First-principles data

| Formula | Symmetry | System | Method | Remark | Result |
|---|---|---|---|---|---|
| fragmentation of gaseous TaO2⁺ to TaO⁺ and a neutral O atom | - | - | ωB97M-V//ωB97X-D3(BJ) | not checked against measurements | energy change on dissociation at 0 K 5.98 eV |
| gaseous CuCp(SMe2) | - | name: (cyclopentadienyl)(dimethyl sulfide)copper | ωB97X-D3(BJ) | - | zero-point energy correction 4.392 eV |
| C dangling bond (backed by three C, a C on a Si site of the top layer) with N in place of the C near the interface of SiO2 on the polar faces of 4H-SiC (model 4) | - | interface 1 (SiO2 on the silicon face, (0001), of 4H-SiC), 1.1 Å into the 4H-SiC | TASK | one site in one model; one charge is only metastable; the same calculation in HSE06 missed its lab check | E(+2/+1) − E_V in terms of the 4H-SiC valence band edge -0.54 eV; E(-1/-2) − E_V in terms of the 4H-SiC valence band edge 3.06 eV |
| α-alumina | R-3c | Ca substitutional on Al (Ca_{Al}), ground-state structure at each charge state q | DD-r²SCAN | the supercell may bias an open shell's anisotropy; not checked against measurements | rate of change of formation energy with (001) in-plane biaxial tensile strain at charge 0 -379 meV/%; dE_f/dε for uniaxial stress ∥ [100] (ε > 0 in tension, q = 0, min. over orientations) -168 meV/%; dE_f/dε for uniaxial stress ∥ [100] (ε > 0 in tension, q = 0, max. over orientations) -114 meV/% |
| Si (001) (2×1 phase, H-capped elsewhere) | - | band of the rock of SiH2 bonded to C and Ge (mixed with the rock of CH3 bonded to Si; one mode per cell) at the reacting site after the step SiH3CH3(g) → SiH2CH3* + H* (at the two atoms of one dimer (bare Ge and bare Ge)), 2.4 nm² per periodic cell | r²SCAN+rVV10 | the product may have lower forms | wave number (harmonic) 437 cm-1; harmonic frequency ω of the deuterated analog (D for H) 326 cm-1 |
| amorphous Ga-Zn oxide (Ga:Zn = 1:2) | - | Zn atom (bonded to 4 O; 3.69 Å from the defect) at interstitial H (charge +1; as a hydroxyl; nearest metals Zn at 2.3 Å, Ga at 2.4 Å, Ga at 2.8 Å, Zn at 3.0 Å and Zn at 3.1 Å) | r2SCAN | not checked against measurements; a learned potential made the glass; includes a lasting rearrangement of the glass; without the cell's charged background, about 0.2 eV higher per unit of positive charge; with the core hole its sign may differ | initial-state Zn 1s core-level binding energy shift relative to the Zn average in the defect-free film -0.02 eV; Zn 1s binding energy shift without final-state effects, relative to the same atom in the absence of the defect 0.01 eV |
| gaseous CoOBr | - | name: bromooxocobalt | B2GP-PLYP-D3(BJ)//ωB97X-D3(BJ) | not checked against measurements; the double hybrid and the other functionals disagree | first vertical ionization energy 11.33 eV |
| SiCl4* → SiCl3* + Cl* on the Mo/Si-terminated (110) surface of tetragonal MoSi2 | - | - | optB88-vdW//rev-vdW-DF2 | the same calculation in rev-vdW-DF2 missed its lab check; the barrier may be too low, as DFT didn't follow the whole path | barrier height from the adsorbed reactant to the transition state 0.28 eV; energy of the activated complex relative to the reactant in the gas phase -1.57 eV |
| amorphous InGaZnO_x (In/Ga/Zn molar ratio 3/2/1) | - | Ga atom (bonded to 5 O at 1.88 to 2.16 Å), non-defective cell, melt-quench realization 1 | HSE06 on r²SCAN geometries | such values missed their lab check; a learned potential made the glass | nuclear quadrupole coupling constant C_Q of ⁷¹Ga -15.2 MHz |
| (101) surface of α-cristobalite SiO2 with a single-silanol density of 4.9 nm⁻² | - | surface O atom (bonded to H and Si, and to Al of the adsorbate; 0.1 Å below the adsorbate-free surface's top heavy atom) beside reacted AlCl (turned into AlClHO (with OH from the slab, on O and Si)), adsorbed at a surface density of 0.61 × 10¹⁴ per cm² | PBEsol ΔSCF on r²SCAN+rVV10 geometries | its lab check passed, but had no case like this; other products may be lower | O 1s core-electron binding energy (CEBE) from the adsorbate-free substrate's vacuum level on a scale anchored to one measured line 539.92 eV; binding energy offset of the oxygen 1s photoemission peak from the substrate's own peak 1.98 eV |
| pristine (0001) facet of β-phase Si3N4 | - | C atom (bonded to 3 H and N; one of 8 alike) of intact adsorbed Hf(NMe2)4, adsorbed at a surface density of 0.67 × 10¹⁴ per cm² | PBEsol ΔSCF on r²SCAN+rVV10 geometries | not checked against measurements; the surface is metastable, as it has a lower form; partly dissociated, with a bond stretched by over 18% | core-level shift (CLS) of C 1s referenced to the C atom with 3 H and one N as nearest neighbors in an isolated Hf(NMe2)4 molecule 0.40 eV |
| copper (Cu) | Fm-3m | exchange of a solute Zr atom with a neighboring Cu vacancy, hop length 2.53 Å, hop vector (0, 0.5, 0.5) in units of the lattice vectors a, b, c | LAK + a wind-force scattering model | the same calculation in r2SCAN missed its lab check; may depend on the cell's size | electron-wind parameter K = ρZ_wind for I ∥ jump vector, counted negative when the wind drives the atom along the electron flow -243 μΩ·cm |
| Zr5CuSn3 | P63/mcm | r2SCAN structure | PBEsol + Boltzmann transport with a constant relaxation time | the same calculation in r2SCAN missed its lab check on Hall coefficients for a constant mean free path; a component's sign depends on the scattering that is assumed; may not be converged; so anisotropic that a polycrystal's value can lie far from the mean | normal Hall coefficient at 295 K (low field along a, negative for n-type conduction) -1.18 ×10⁻¹⁰ m³/C; ordinary Hall resistivity per unit field ρ_H/B at 295 K for weak B along c (negative for electron-like conduction) 2.61 ×10⁻¹⁰ m³/C; ordinary R_H at 295 K (low-field limit, directional average, negative if electron-like) 0.083 ×10⁻¹⁰ m³/C |
| bare (010) face of beta-phase Ga2O3 | - | top Ga atom (originally bonded to 3 O) carrying 1 HCOO (the surface has 1 H on its O atoms), 1.37 nm² slab cell | r²SCAN+rVV10 | the surface is metastable, as it has a lower form | Bader atomic charge of Ga 1.96 e; Σq_Bader over the ligands -0.67 e; displacement of the Ga atom away from the surface 0.30 Å; minimum Ga-surface bond length 1.76 Å; N_b(Ga–surface), remaining 3 |
| the gas-phase reaction TaF5(AsH3) → TaF5 + AsH3 | - | - | a collision-limit estimate on PBE0-D3(BJ) | not checked against measurements | log10 k_∞ (s⁻¹), upper bound, 200 °C 12.9 |
| free-standing ZrO2 slab (parent phase: monoclinic P21/c, orientation: (-101), cation layers: 8) | - | surface loading of 4 H2O for every 35 Å² of each face | r²SCAN+rVV10 | not checked against measurements; some molecules are loosely bound and turn easily; sensitive to the arrangement of H | size of the vacuum-level shift from one face to the other 0.00 eV; ionization potential change ΔI compared with the bare slab (bulk valence band top to vacuum level, both faces averaged) -0.42 eV |
| a free-standing (010) film of 6 cation layers cut from polar orthorhombic (Pca21) Hf0.5Zr0.5O2 | - | polar axis c, Hf and Zr in alternate planes, with 1 H2O taken up on each face per 27 Å² cell | r²SCAN+rVV10 | not checked against measurements | surface stress component parallel to the 5.06 Å lattice vector (positive = tensile) -2.61 N/m; surface stress ⊥ 5.06 Å cell edge (+ tensile, − compressive) 0.98 N/m; magnitude of the surface stress f_xy (x along the 5.06 Å cell edge) 0.18 N/m |
| [Ga(C2H7O7P2)(H2O)4]²⁺(aq) | - | octahedral, singlet, ligand bound by 2 phosphoryl O, protonated at alcohol O and phosphoryl O ×3; ligand, in any protonation state: 1-hydroxyethane-1,1-diphosphonate | B3LYP-D4/C-PCM with no outer waters | - | distance from the most positive H to its bonded O atom 0.976 Å; ZPE 581.7 kJ/mol; CN(Ga) 6 |
| the Σ3 (112)[1-10] symmetric tilt grain boundary in bcc Fe | - | - | RPBE | the same calculation in r2SCAN missed its lab check; sensitive to the k-points | specific grain boundary energy 0.386 J/m^2 |
| polar orthorhombic (Pca2_1) ZrO2, V on 12.5% of cation sites, compensating cation vacancies on 3.12% of cation sites | - | σ = 0, single SQS configuration, Zr27V4O64 | r²SCAN+rVV10 | - | mean Bader net atomic charge on vanadium 2.34 e; mean Bader net atomic charge on zirconium 2.69 e; mean Bader net atomic charge on oxygen -1.28 e |
| aqueous oxidation of the Si-Si bond of Si(OSiH3)(SiH3)2-SiH3 (a cluster model of silicon under its native oxide) by peracetic acid | - | with 3 extra water molecules treated explicitly, 1 mol L⁻¹ etchant, oxidation via a multistep mechanism | B3LYP-D4/C-PCM | this method missed its lab check | rise in G at 25 °C evaluated between the same two points as the ωB97M-V barrier 88.7 kJ/mol |
| HF adsorbed on Ir(211) precovered with 12.8 F per nm² | - | 1.09 nm² cell | rev-vdW-DF2 | the layer rearranges into a higher form than its reference, and a lower one may exist; an adsorbed state may be short-lived | shortest F-Ir distance (adsorbate F, surface Ir) 2.17 Å; length of the F–H bond in the adsorbed state 1.05 Å |
| H2O adsorbed on the bare (110) facet of W | - | undissociated, 0.88 molecules/nm² | vdW-DF2 | the same calculation in r2SCAN+rVV10 missed its lab check | binding energy to the surface (negative if bound) -0.52 eV |
| indium gallium zinc oxide (ZnInGaO4) | R3m | vanadium substitutional on In, ordered structure, +2 charge state | r2SCAN | - | V off-site displacement Δr 0.25 Å |
| AlHI2(a) → AlI2(a) + H(a) on RhAl(110)-Al/Rh | - | - | RPBE//rev-vdW-DF2 | this method puts whole depositions too far uphill; a bond is so stretched that an adsorbate may be little more than its pieces; a pose with a barely broken bond is lower | ΔE_rxn (species adsorbed separately) -0.36 eV |
| BHCl* → BH* + Cl* on Rh(211) | - | - | harmonic transition-state theory on optB88-vdW//rev-vdW-DF2 | the same calculation in rev-vdW-DF2 missed its lab check on barriers | decadic logarithm of the forward rate coefficient in s⁻¹ at 200 °C 10.4; decadic logarithm of the forward rate coefficient in s⁻¹ at 300 °C 10.8; decadic logarithm of the forward rate coefficient in s⁻¹ at 400 °C 11.0; lg(k_rev/s⁻¹) at 300 °C, site-normalised, unit coverages 4.1 |
| hydrogenated amorphous carbon (a-C:H) with 36% H (modelled as C96H54) | - | reaction C=C + HF → C(F)-CH of one molecule with one C=C bond, at one 1.37 Å bond picked for a low product, with the attacked C bonded to 1 H and 2 C, and the double bond's other C to 3 C at angles of 108° and 127° to the bond | PBE0-D3(BJ) on r²SCAN+rVV10 geometries | not checked against measurements; the glass is a bond-switching model | encounter complex energy relative to the infinitely separated molecule and glass -0.32 eV |
| amorphous-phase ZrF4 | - | reaction ZrCl3* + F* + HCl(g) → ZrCl4* + HF(g) at a top Zr atom (originally bonded to 6 F), 1.39 nm² slab cell | r²SCAN+rVV10 | not checked against measurements; a state may be metastable; one site of one small amorphous model | reaction energy of ligand uptake 0.68 eV |
| TiN(111) + 1 ML O (next-layer N sites) + 1/3 ML H (on O) | - | reaction O-H* + MoOCl4 → O-MoCl4(OH)*, supercell area 0.93 nm², p_gas = 10 Pa | transition-state theory on optB88-vdW//r²SCAN+rVV10 | r2SCAN+rVV10 missed its lab check on sticking probabilities; includes a rearrangement of the surface | log10(k/s⁻¹) from the adsorbed state at 250 °C 8.7 |
| amorphous InGaZnO_x (In/Ga/Zn molar ratio 1/3/2) | - | O atom (bonded to 1 In, 1 Ga and 2 Zn; 3.36 Å from the defect) at an O vacancy holding one H (charge -1; as H on metal; the missing O was bonded to 1 In and 2 Ga; nearest metals Ga at 1.8 Å, Ga at 2.0 Å, Ga at 2.8 Å, In at 3.0 Å and Zn at 3.3 Å) | r2SCAN | not checked against measurements; a learned potential made the glass; metals trap two of the electrons, and in HSE06 such forms are almost never as stable as charge +1; includes a lasting rearrangement of the glass; without the cell's charged background, about 0.2 eV higher per unit of positive charge; with the core hole its sign may differ | initial-state O 1s core-level binding energy shift relative to the O average in the defect-free film 0.61 eV; O 1s binding energy shift without final-state effects, relative to the same atom in the absence of the defect -0.07 eV |
| zinc-blende SiGe | F-43m | Re substitutional on Si (Re_{Si}), ordered-alloy cell, N↑ − N↓ equivalent to 1 μB with defect charge 0 and 0 μB with defect charge -1 | HSE06 | such values missed their lab check | relaxation energy in charge state 0, from the equilibrium geometry of charge state -1 0.05 eV; Huang–Rhys factor in charge state 0, starting from the geometry of charge state -1 1.9; effective mode energy in charge state 0, one-dimensional 0/-1 configuration coordinate 26 meV; relaxation energy in charge state -1, from the equilibrium geometry of charge state 0 0.05 eV; Huang–Rhys factor in charge state -1, starting from the geometry of charge state 0 1.9; effective mode energy in charge state -1, one-dimensional 0/-1 configuration coordinate 26 meV |
| three-step thermal Mo ALD on Mo(110) (molybdocene dihydride, then O2, then H2) | - | doses: 10 Pa for 2 s then 100 Pa for 10 s then 100 Pa for 10 s, with 5 s purges | a mean-field microkinetic model on RPBE//rev-vdW-DF2 (worse than guessing on published processes) | this model missed its lab check; the model has no sink for the precursor's carbon, so any that stays limits growth; saturation is unsure, as dense layers rebuild the surface | bottom of the ALD process temperature window, scan of 50–400 °C 300 °C |